First-principles data

amorphous mixed oxide of indium, gallium and zinc in the atomic proportions 4:1:1, Zn atom (bonded to 4 O; 3.03 Å from the defect) at an O vacancy holding one H (charge -1; as H on metal; the missing O was bonded to 3 In and 1 Ga; nearest metals In at 2.2 Å, In at 2.2 Å, Ga at 2.6 Å, In at 2.9 Å and In at 3.0 Å)
functional: HSE06 on r2SCAN geometries
remark: such values missed their lab check; a learned potential made the glass; metals trap two of the electrons, and in HSE06 such forms are almost never as stable as charge +1; includes a lasting rearrangement of the glass
nuclear quadrupole coupling constant C_Q of ⁶⁷Zn: 20.6 MHz

H-terminated Si0.5Ge0.5(100)-(2×1) with one H per dimer atom, etch step (*Ge)2(*GeH)Si(OH) + H2O(g) → (*Ge)2Si(OH)2 + *GeH2 (H2O breaking the Si-Ge dimer bond), 1.22 nm² slab cell, reaction at the Si with starting bonds of 1.66 Å to O and 2.39, 2.39 and 2.46 Å to Ge, of which the 2.46 Å one is cleaved
functional: rev-vdW-DF2//r2SCAN+rVV10
remark: not checked against measurements; one random arrangement of the alloy
binding energy of the reactant to the surface (negative if bound): -0.43 eV
E_rxn (product minus isolated reactants): -0.84 eV
relative energy of the product at the best site found (separated reactants as zero): -0.90 eV

water attack facilitated by H2SO4(aq) on the SiN_x model cluster Si(NH2)3-N(SiH3)2 with rupture of the Si–N bond, 3 extra explicit H2O, [preassociated etchant] = 1 M, associative mechanism
functional: LC-ωPBE-D3(BJ)/SMD//B3LYP-D4
remark: this method missed its lab check
TS4 Gibbs energy ΔG referenced to the separate reactants at 25 °C (Si–N bond rupture): -39.1 kJ/mol
ΔG of the product complex vs. separated reactants (25 °C): -134.7 kJ/mol

adsorbed CF on Ru(0001)
functional: rev-vdW-DF2
shortest C-Ru distance (adsorbate C, surface Ru): 2.02 Å
intramolecular C–F bond length of the adsorbed species: 1.34 Å

P-for-Al substitution at the CSL interface of Al3Sc(111) and WC-type TaN(0001) (Ta-terminated), 0.87 nm² of interface per solute atom, surface cell ratio 1:4, relative rotation 0°, residual TaN strain -1.6% / -1.6%
functional: DFT (r2SCAN)
remark: this method missed its lab check; an idealized interface, with no sites tried inside the TaN; the host has moments that may be an artifact; the conductor would break within itself first
solute-induced change in the work of separation per solute atom in the Rice-Wang model, solute on the Al3Sc side after fracture (negative = embrittling): -0.80 eV
solute effect on work of separation, ΔW_sep per unit area, solute on the Al3Sc cleavage surface: -0.15 J m⁻²

amorphous mixed oxide of indium, gallium and zinc in the atomic proportions 1:2:1, Ga atom (bonded to 5 O; 3.45 Å from the defect) at an O vacancy (charge 0; the missing O was bonded to 1 In and 2 Ga; nearest metals Ga at 1.4 Å, In at 1.7 Å, Ga at 2.9 Å, Zn at 3.3 Å and Ga at 3.4 Å)
functional: HSE06 on r2SCAN geometries
remark: such values missed their lab check; a learned potential made the glass
⁷¹Ga NMR quadrupolar coupling parameter C_Q: 9.5 MHz

amorphous organosilicate dielectric (SiCOH) averaging 0.67 methyl groups per silicon atom (simulated as Si27C18O45H54), one H2 molecule, lowest-energy site in one cell, centered 2.87 Å from the nearest atom of the pristine glass, shortest H–H contact 2.73 Å
functional: r2SCAN+rVV10
remark: not checked against measurements; the glass is a bond-switching model
energy of solution from the gas phase (negative if energetically favourable): -0.11 eV
vibrational zero-point contribution to the solution energy E_sol: 0.05 eV

a Mo vacancy in a stack of amorphous Al2O3 between Mo(110) electrodes with 6.2 more O per nm², 4.4 Å inside the electrode from interface 1, at a site bonded to 14 Mo, 8.9×10¹³ per cm²
functional: DFT (r2SCAN)
remark: one site in one model; only its sign was checked against measurements
electron injection barrier shift (positive = EWF increase): 0.01 eV

hexagonal gallium mononitride (P6_3mc), wurtzite, uniaxial compression along [0001], all other stress components relaxed
functional: DFT (r2SCAN)
true compressive stress at 12% compression: 33.2 GPa
true compressive stress at 12.8% compression: 33.0 GPa
true compressive stress at 14% compression: 33.1 GPa
true compressive stress at 16% compression: 27.1 GPa

Lu- and Ta-codoped o-Hf0.5Zr0.5O2 (Pca2₁), Lu at 6.25% and Ta at 6.25% of the cation sublattice, cell relaxed to zero stress, single Hf14Zr14Lu2Ta2O64 SQS, all units switched together via the tetragonal structure
functional: r2SCAN+rVV10
remark: this method missed its lab check; real films switch at far lower fields
intrinsic coercive field from the maximum slope of the switching path, forward: 14.7 MV/cm
intrinsic coercive field from max. dE/dP along the path, backward switching: 13.4 MV/cm

intermediate in the aqueous cleavage of the Si-O bond of Si(OH)3-OC2H5 (a cluster model of deposited SiO2) by F⁻, 3 further explicit waters, etchant at 1 mol/L, associative path; at this point: adduct
functional: B3LYP-D4/C-PCM
distance between the central Si and the leaving O: 1.755 Å
silicon–fluorine distance in the new bond: 1.764 Å
new bond–leaving group bond angle: 178 degrees

gas-phase reaction WF6 + Si(NH2)(OSiH3)3 → W(NHSi(OSiH3)3)F5 + HF, second reactant: a molecular model of an amino group on oxide; surface modeled: silicon oxynitride
functional: ωB97M-V//ωB97X-D3(BJ)
remark: not checked against measurements
Δ_rH(298 K): 40.0 kJ/mol
ΔG of reaction at 100 °C and 1 bar: 53.3 kJ/mol
ΔG of reaction at 200 °C and 1 bar: 57.7 kJ/mol
ΔG of reaction at 300 °C and 1 bar: 62.2 kJ/mol
ΔG of reaction at 400 °C and 1 bar: 66.7 kJ/mol